Computed values

[r2SCAN+rVV10] α-cristobalite SiO2(101) with 4.9 single silanols per nm², reaction O-SnBr3* + NH3 → O-SnBr2(NH2)* + HBr (co-reactant's ligand exchange; following O-H* + SnBr4 → O-SnBr3* + HBr; the grafted Sn is bonded to one O of the surface), 1.63 nm² cell (remark: not checked against measurements): adsorption energy before reaction (negative if bound) = -1.29 eV, reaction energy (from the separated reactants to the separated products) = 0.71 eV, reaction energy (from the separated reactants to the separated products, at the best site found) = 0.63 eV, reaction energy (from the separated reactants to the adsorbed products, before desorption) = 0.22 eV, desorption energy of the gaseous product = 0.49 eV